DFT results

## gas-phase dissociation NbCl4(NHMe) → NbCl4 + NHMe
r2SCAN-D4//ωB97X-D3(BJ) results
remark: not checked against measurements
bond dissociation energy at 0 K: 2.61 eV

## gas-phase dissociation SnH3Ph → SnH2Ph + H
ωB97M-V//ωB97X-D3(BJ) results
remark: not checked against measurements
bond dissociation energy at 0 K: 3.18 eV

## CH2ClBr → CH2Cl + Br (gas phase)
PBE0-D3(BJ)//ωB97X-D3(BJ) results
remark: not checked against measurements
bond dissociation energy at 0 K: 2.67 eV

## reaction CF3CHF(g) → CF3(g) + CHF(g), parent molecule: 1,2,2,2-tetrafluoroethyl radical
PBE0-D3(BJ)//ωB97X-D3(BJ) results
remark: not checked against measurements
bond dissociation energy at 0 K: 4.07 eV

## gas-phase dissociation Rh(acac)(chd) → Rh(chd) + acac, acac: acetylacetonato, chd: 1,3-cyclohexadiene
B2GP-PLYP-D3(BJ)//ωB97X-D3(BJ) results
remark: not checked against measurements
bond dissociation energy at 0 K: 4.86 eV

## VH4 → VH3 + H (gas phase)
r2SCAN-D4//ωB97X-D3(BJ) results
remark: not checked against measurements
bond dissociation energy at 0 K: 1.80 eV

## gas-phase dissociation Ni(CO)3(py) → Ni(CO)3 + pyridine, py: pyridine
B2GP-PLYP-D3(BJ)//ωB97X-D3(BJ) results
remark: not checked against measurements
bond dissociation energy at 0 K: 1.27 eV

## gas-phase dissociation GaEt2 → GaEt + C2H5
CCSD(T)//ωB97X-D3(BJ) results
remark: not checked against measurements
bond dissociation energy at 0 K: 1.23 eV